Calculated properties

Q: What does r2SCAN on r2SCAN+rVV10 geometries give for a surface F atom (bonded to Al; 0.4 Å above the adsorbate-free surface's top heavy atom) beside intact adsorbed ClF3 on amorphous Al$_{2}$O$_{3}$ surface with F at an areal density of 7.2 atoms/nm² (coverage 0.90 × 10¹⁴ cm⁻²) (remark: one small patch, and a learned potential made the glass; the surface is metastable, as it has a lower form; partly dissociated, with a bond stretched by over 18%; a bond of the surface opens)?
A: The ground-state QTAIM charge of F is -0.76 e and the Bader charge of F with the core hole (hole charge included) is -0.01 e.

Task: estimate the DFT-r2SCAN result for the B–F complex (BSi–FC) in 4H-silicon carbide (4H polytype, charge +2, on the Si site with 4 C at 1.88 to 1.89 Å and the C site with 4 Si at 1.88 to 1.90 Å, atom: F with 3 Si at 1.93 to 2.33 Å, part of the defect).
Answer: F Bader charge q (ground state) -0.93 e

Q: What does r2SCAN on r2SCAN+rVV10 geometries give for an F atom (in F5Mo; bonded to Mo, and to Co of the surface; one of 2 alike) of the adsorbed product of the step MoF6 → MoF5* + F* on uncovered (0001) face of cobalt (coverage 1.19 × 10¹⁴ cm⁻²) (remark: the product may have lower forms)?
A: The ground-state QTAIM charge of F is -0.67 e, the Bader charge of F with the core hole (hole charge included) is -0.02 e and the adsorbate Bader electron gain in the core-hole state (overstates charge transfer) is 0.61.

Q: What does DFT-r2SCAN give for F trapped at a vacancy of Si in trinickel silicide (Pm$\bar{3}$m, No. 221) (F coordinated by 12 Ni)?
A: The net Bader charge of fluorine is -0.74 e and the Bader atomic volume of fluorine is 9.4 Å3.

Q: What does DFT-r2SCAN give for the Al–F complex (AlHf–FO) in monoclinic hafnium oxide (charge 0, on the O site with 3 Hf at 2.04 to 2.14 Å, atom: F with 2 Hf at 2.16 to 2.24 Å, 1 Al at 2.36 Å and 5 O at 2.57 to 2.79 Å, part of the defect)?
A: The F Bader charge q (ground state) is -0.81 e.

Q: What does r2SCAN on r2SCAN+rVV10 geometries give for an F atom (in F5Mo; bonded to Mo; F-Mo 1.92 Å) of reacted MoF6 (split into F5Mo (on N) and F (on Si)) on amorphous Si3N4 with 4.3 NH2 and 4.3 NH per nm² (coverage 0.86 per nm²) (remark: one small patch, and a learned potential made the glass; the surface is metastable, as it has a lower form; other products may be lower)?
A: The ground-state QTAIM charge of F is -0.65 e.

Task: estimate the DFT-r2SCAN result for the W–F complex (W$_\text{In}$–F$_\text{i}$) in IGZO (P2/m, No. 10) (Ga and Zn ordered in rows, charge +2, on the In site with 6 O at 2.17 to 2.23 Å, atom: F with 2 In at 2.18 to 2.23 Å, 2 Zn at 2.18 to 2.65 Å and 6 O at 2.24 to 2.62 Å, part of the defect).
Answer: F Bader charge q (ground state) -0.78 e

Task: estimate the r2SCAN on r2SCAN+rVV10 geometries result for an F atom (bonded to Mo, and to Ta of the surface; one of 4 alike) of intact adsorbed MoF6 on clean c-TaN(100) with a distorted structure (coverage 0.65 × 10¹⁴ cm⁻²) (remark: the thin slab distorts; the surface is metastable, as it has a lower form; at best metastable, as a reacted form is lower).
Answer: ground-state QTAIM charge of F -0.67 e, Bader charge of F with the core hole (hole charge included) -0.02 e and adsorbate Bader electron gain in the core-hole state (overstates charge transfer) 0.55

Task: estimate the DFT-r2SCAN result for a F-for-N substitution (FN) in gallium nitride (charge 0, atom: F with 3 Ga at 1.92 to 2.26 Å, part of the defect).
Answer: F Bader charge q (ground state) -0.85 e

Task: estimate the r2SCAN on r2SCAN+rVV10 geometries result for an F atom (bonded to Hf; one of 3 alike) of intact adsorbed HfF4 on dried amorphous SiO$_{2}$ substrate with exposed, strained silicon sites and 1.4 × 10¹⁴ free OH groups per cm² (coverage 0.69 × 10¹⁴ cm⁻²) (remark: one small patch, and a learned potential made the glass; the surface is metastable, as it has a lower form; partly dissociated, with a bond stretched by over 18%; at best metastable, as a reacted form is lower).
Answer: ground-state QTAIM charge of F -0.69 e, Bader charge of F with the core hole (hole charge included) 0.05 e, adsorbate Bader electron gain in the core-hole state (overstates charge transfer) 0.16 and CLS_max − CLS_min for F 1s over like atoms (initial state) 0.29 eV

Q: What does DFT-r2SCAN give for F on Te's site at the coherent twin boundary on (111) in ZnTe (F-43m) (a rotation twin, charge +1)?
A: The Bader charge of F at the site nearest the fault plane is -0.79 e, the nearest-neighbour distance of F at the site closest to the fault plane is 2.005 Å, the fluorine Bader net charge away from the fault (bulk-like site) is -0.79 e and the shortest interatomic distance to F at a site far from the fault is 2.001 Å.

Task: estimate the r2SCAN on r2SCAN+rVV10 geometries result for an F atom (bonded to Mo; F-Mo 1.86 Å) of intact adsorbed MoF6 on uncovered (111) face of iridium (coverage 0.98 × 10¹⁴ cm⁻²) (remark: partly dissociated, with a bond stretched by over 18%).
Answer: ground-state QTAIM charge of F -0.54 e

Task: estimate the r2SCAN on r2SCAN+rVV10 geometries result for an F atom (bonded to Ti of the surface; accepting an H bond from O) of reacted ClF3 (split into Cl (on Ti), 2 × F (on Ti) and HF (with H from the slab, with no bond to the surface)) on TiN(111), with a full layer of O in the places of the next N, and H on one O in three (coverage 1.08 per nm²) (remark: an idealized termination; other products may be lower).
Answer: ground-state QTAIM charge of F -0.63 e, Bader charge of F with the core hole (hole charge included) 0.02 e and adsorbate Bader electron gain in the core-hole state (overstates charge transfer) 0.42

Q: What does DFT-r2SCAN give for an excess fluorine atom in a-TiSi (single cell, lowest-energy site, Ti neighbors at 2.05, 2.15, 2.16 and 2.24 Å) (remark: a learned potential made the glass)?
A: The Bader effective charge of F is -0.86 e, the approx. partial volume V_F is 8.6 Å3, the change in the cell's magnetic moment on adding F is 0.85 μB and the largest single-atom displacement in the host matrix (species: Si) is 1.09 Å.

Task: estimate the r2SCAN on r2SCAN+rVV10 geometries result for an F atom (in CF2; bonded to C; one of 2 alike) of reacted CF2 (inserted into a surface Ge-Si bond) on H-terminated Si$_{0.5}$Ge$_{0.5}$(100)-(2×1) (one H per dimer atom) (coverage 0.82 × 10¹⁴ cm⁻²) (remark: one random arrangement of the alloy; other products may be lower).
Answer: ground-state QTAIM charge of F -0.67 e, Bader charge of F with the core hole (hole charge included) 0.04 e and adsorbate Bader electron gain in the core-hole state (overstates charge transfer) 0.41

Task: estimate the DFT-r2SCAN result for F on Si's site at the stacking fault on (110) in WSi2 (I4/mmm) (with a shift of 1/4[1-11]).
Answer: Bader charge of F at the site nearest the fault plane -0.89 e, nearest-neighbour distance of F at the site closest to the fault plane 1.879 Å, fluorine Bader net charge away from the fault (bulk-like site) -0.79 e, shortest interatomic distance to F at a site far from the fault 2.128 Å and relaxation volume far from the fault 1.7 Å3